First-principles data

Crystal & System & Method & Remark & Result \\
\hline
β-Si$_{3}$N$_{4}$(0001) (6.0 NH$_{2}$/nm², 6.0 NH/nm²) & surface N atom (bonded to 2 H and Si, and to F of the adsorbate; donating an H bond to F; level with the adsorbate-free surface's top heavy atom) beside reacted ClF3 (split into ClF2 (with no bond to the surface) and F (on N)), adsorbate coverage of 0.67 per nm² & PBEsol ΔSCF on r²SCAN+rVV10 geometries & its lab check passed, but had no case like this; other products may be lower; less sure, as electrons probably drifted into a level that the hole pulls down & N 1s core-level binding energy (CLBE, from the surface's pre-adsorption vacuum level, aligned to one measured peak) 405.88 eV; N 1s binding energy shift relative to the substrate peak 5.33 eV \\
α-cristobalite SiO$_{2}$ (101) with silanol number α$_{OH}$ = 4.9 nm⁻² (single silanols) & N atom (in C4H13N2OZr; bonded to 2 C and Zr; accepting an H bond from O; one of 2 alike) of the adsorbed product of the step O-Zr(NMe2)3* + H2O → O-Zr(NMe2)2(OH)* + HNMe2 (earlier: Zr(NMe2)4 binds at O-H and loses NMe2 as HNMe2), adsorbate coverage of 0.61 per nm² & r²SCAN ΔSCF on r²SCAN+rVV10 geometries & its lab check passed, but had no case like this; the product may have lower forms & N 1s core-level binding energy (CLBE, from the surface's pre-adsorption vacuum level, aligned to one measured peak) 403.42 eV \\